Computed values

Q: What does HSEsol give for Sc$_2$YLaO$_6$ (P4/mmm)?
A: The calculated band gap is 3.93 eV.

Q: What does PW91 give for InY$_5$N$_6$ (C2/m)?
A: The calculated band gap is 0.90 eV.